Calculated properties

## AlH2(CH3CH(CH3)O) adsorbed on Al-terminated γ-TiAl(110)
rev-vdW-DF2 results
remark: some starts fell apart, so it may be short-lived
adsorbate C–O bond length: 1.46 angstrom
longest aluminum-hydrogen bond length in the adsorbate: 1.80 angstrom

## interstitial H near the interface of nitrided SiO2 on the polar faces of 4H-SiC, 1.0 Å into the amorphous SiO2 from interface 2, the C face, (000-1), of 4H-SiC against nitrided SiO2, bonded to 1 O at charge +1, bonded to 1 O at charge -1, Fermi level at the VBM of 4H-SiC, against H2 molecules
HISS results
remark: one site in one model; the H stays a proton, with its electrons on the stack's own atoms; not checked against measurements
E^f (q = 0): -0.38 eV
E^f (q = -1): 1.45 eV

## an O vacancy in amorphous In-Ga-Zn oxide (In:Ga:Zn = 10:1:1), mean over O sites bonded to 2 In + 2 Zn
DFT (r2SCAN) results
remark: a learned potential made the glass; not checked against measurements
energy offset from the mean O site, q = +2: -0.22 eV

## an isolated pair of neutral H and Ni atoms, lowest electronic state found, classical scattering by the repulsive part of the potential, by centre-of-mass energy
scalar-relativistic LDA results
remark: not checked against measurements
σMT(E = 100 eV): 0.713 Å²
σMT(E = 300 eV): 0.341 Å²
σMT(E = 1000 eV): 0.123 Å²
σMT(E = 3000 eV): 0.0368 Å²

## gas-phase dissociation Ir(acac)3 → Ir(acac)2 + acac, acac: acetylacetonato
r²SCAN-D4//ωB97X-D3(BJ) results
remark: not checked against measurements
ΔE_diss(0 K): 3.38 eV

## amorphous InGaZnO_x (In/Ga/Zn molar ratio 1/1/2), Zn atom (bonded to 4 O; 2.40 Å from the defect) at an O vacancy (charge 0; the missing O was bonded to 2 In and 2 Zn; nearest metals Zn at 1.7 Å, In at 2.0 Å, In at 2.1 Å, Zn at 2.4 Å and In at 3.2 Å)
HSE06 on r²SCAN geometries results
remark: such values missed their lab check; a learned potential made the glass
nuclear quadrupole coupling constant C_Q of ⁶⁷Zn: 27.1 MHz

## formation of surface-bound cyclopentadiene (C5H6) and H from adsorbed cyclo[CH2CH2CHCHCH] on the Si termination of CoSi2(111)
harmonic transition-state theory on rev-vdW-DF2 results
remark: this method missed its lab check on barriers
log10 of the forward rate coefficient in s⁻¹ at 200 °C: 7.6
log10 of the forward rate coefficient in s⁻¹ at 300 °C: 8.7
log10 of the forward rate coefficient in s⁻¹ at 400 °C: 9.5
base-10 logarithm of the per-site reverse rate constant in s⁻¹ at 300 °C and unit coverages: 9.4

## bare Cu(111) slab, inhibitor layer of 1-octanethiol (bound by OctSH → C8H17S* + ½ H2), 1.48 nm² supercell, coverage of 0.7 molecules/nm²
r²SCAN+rVV10 results
A_vdW/A_surface, with A_vdW the area covered by the molecules' van der Waals spheres: 0.36
largest pinhole diameter: 8.3 angstrom
average layer height above the surface, taken at the molecules' uppermost atoms: 4.4 angstrom

## a-Al2O3 (7.2 OH/nm²), reaction O-H* + Mo(NtBu)2(NMe2)2 → O-Mo(NtBu)2(NMe2)* + HNMe2 (Mo(NtBu)2(NMe2)2 = bis(tert-butylimido)bis(dimethylamido)molybdenum) at a full inhibitor layer of ethanol (bound by EtOH + OH* → C2H5O* + H2O; 5.4 per nm²), A = 1.11 nm² per cell
HSE06-D3(BJ)//r²SCAN+rVV10 results
remark: not checked against measurements; a surface atom is drawn up, over an unknown barrier; one patch of a glass that a learned potential made; the separated products may be too high; the slab has a lower form
ΔEr for non-interacting reactants going to non-interacting products: 1.27 eV

## β-Ga2O3 (C2/m), Sb_i migration, path: the lowest for long-range travel along one line, charge +3
DFT (r2SCAN) results
remark: a rival form or path lies close; it may have changed its form; not checked against measurements
activation energy for migration under -2% biaxial strain in the (001) plane: 1.465 eV

## gas-phase reaction VCp2 + H2O → VCp(OH) + CpH
transition-state theory on ωB97M-V//PBE0-D3(BJ) results
remark: not checked against measurements; the saddle lies below the separated products; the barrier from the reactants' complex may be much higher
common logarithm of the pseudo-unimolecular rate constant in s⁻¹ at 200 °C with the co-reactant at 100 Pa: -8.7
common logarithm of the pseudo-unimolecular rate constant in s⁻¹ at 300 °C with the co-reactant at 100 Pa: -6.5
common logarithm of the pseudo-unimolecular rate constant in s⁻¹ at 400 °C with the co-reactant at 100 Pa: -4.9

## 4H-SiC(0001), with one OH on each top Si atom, reaction O-H* + Hf(NMe2)4 → O-Hf(NMe2)3* + HNMe2 (first ligand exchange), A = 0.98 nm² per surface cell
RPBE//r²SCAN+rVV10 results
remark: not checked against measurements; on the hexagonally stacked one of this polytype's two terraces
adsorption energy of the reactant before it reacts (negative values mean binding): 1.42 eV
reaction energy from separated reactants to separated products, best site found: 0.01 eV

## CoAs2 (Pnnm), r2SCAN structure, axes c < a < b
DFT (PBEsol) results
specific Sharvin conductance, (111) plane: 0.416 ×10¹⁵ S/m²

## the aqueous cleavage of the Hf-O bond of Hf(OH)3-OHf(OH)3 (a cluster model of HfO2) by HCl, 3 further explicit waters, etchant at 1 mol/L, its parts already together, a path on which the metal first binds the new group
B3LYP-D4/C-PCM results
remark: this method missed its lab check; the metal has fewer neighbors than in many solids, so may react far more easily than its film; the metal may hold too few waters; ωB97M-V's barriers on metals are below measured ones; forms with a further bridge, which can be much lower, were left out
Gibbs free energy at 25 °C of the upper point relative to the lower point (points taken from the ωB97M-V barrier): 47.4 kJ mol⁻¹

## methylated amorphous SiO2 as a model for SiOCH, with 2.8 Si–CH3 nm⁻² and 1.4 OH nm⁻², reaction C-H* + RuO4 → C-(RuO4·H)* at a full inhibitor layer of acetic acid (bound by AcOH + OH* → C2H3O2* + H2O; 0.7 per nm²), A = 1.45 nm² per cell
rev-vdW-DF2//r²SCAN+rVV10 results
remark: not checked against measurements; one patch of a glass that a learned potential made; the slab may have a lower form
ETS − E(separated reactants): 0.80 eV
energy barrier with respect to the adsorbed state: 1.26 eV
transition-state destabilization by the inhibitor (positive if raised), inhibited minus uninhibited surface at their respective best sites: -0.03 eV
E(adsorbed products) − E(separated reactants): -0.65 eV

## gaseous ReS3⁻, singlet, anion of: rhenium trisulfide
ωB97X-D3(BJ) results
center–ligand internuclear distance R(Re–S): 2.106 angstrom
angle between two Re–S bonds: 120 °